Simulation summary

r2SCAN meta-GGA gives InP (F-43m, #216) (under a constant hydrostatic pressure of 8 GPa, in tension along [111], other stresses relaxed, stress and strain counted from the hydrostatic state) an In-P bond length (most elongated bond of this type) under a tensile strain of 25% of 2.947 Å, an In-P bond length (most elongated bond of this type) under a tensile strain of 27.5% of 3.024 Å and an In-P bond length (most elongated bond of this type) under a tensile strain of 30% of 3.212 Å.